Simulation summary

## clean (0001) facet of Ru, reaction Hf(NMe2)4 → C8H23HfN4* + H* (by C-H scission; Hf(NMe2)4 = tetrakis(dimethylamido)hafnium) at a full inhibitor layer of (dimethylamino)trimethylsilane (bound by SiMe3(NMe2) → SiC5H14N* + ½ H2; 1.9 per nm²), less one molecule per cell,, 1.57 nm² cell
r²SCAN+rVV10 results
remark: an unconfirmed saddle; the inhibitors move aside, over an unknown barrier
reacting C-H distance at the transition state: 1.52 angstrom
reacting H-Ru distance at the transition state: 1.68 angstrom
reacting C-Ru distance at the transition state: 2.28 angstrom